Formula  Symmetry  Case  Theory  Minimum Cu–N interatomic distance in charge state +2 [Å]  Minimum Cu–N interatomic distance in charge state +1 [Å]  Minimum Cu–C interatomic distance in charge state -1 [Å]  Minimum Cu–C interatomic distance in charge state -2 [Å]  Minimum Cu–C interatomic distance in charge state -3 [Å]
orthorhombic Si2CN4  Aea2, no. 41  Cu in an interstitial position (Cu_i)  DFT-r2SCAN  2.04  2.07  1.81  1.90  1.87